Calculated properties

Within r2SCAN+rVV10, CaSnSe3 (R-3) (at 300 K) is found to have a frequency below which phonons contribute 50% of κ_L of 35 cm-1 and a frequency below which phonons contribute 90% of κ_L of 109 cm-1.